Computed values

| Formula | Symmetry | Theory | Result |
|---|---|---|---|
| cubic lanthanum aluminate (110) on rhombohedral GST124 (0001) | - | r2SCAN+rVV10 | work of separation 0.370 J m-2; minimum atom–atom distance between film and substrate 3.18 Å; dipole-induced potential shift at the interface 0.0819 eV |
| Ca8TeS7 | Fm-3m | r2SCAN | ion-clamped dielectric constant (r²SCAN) 4.79 |
| cadmium selenide (0001)–iridium interface | - | r2SCAN | interfacial energy γ 1.67 J m-2 |
| cubic thorium monophosphide (100) on cubic cobalt disilicide (110) | - | r2SCAN+rVV10 | work of separation 2.12 J m-2; minimum atom–atom distance between film and substrate 2.47 Å; ΔΦ (ThP relative to CoSi2) -2.15 eV |